Simulation summary

Formula; System; Method; Remark; Adsorption energy (negative if bound) [eV]
SiMe3(NMe2) adsorbed on α-cristobalite SiO2(101) with 4.9 Si-CH3 per nm²; undissociated, 0.61 molecules/nm²; HSE06-D3//r2SCAN+rVV10; not checked against measurements; -0.50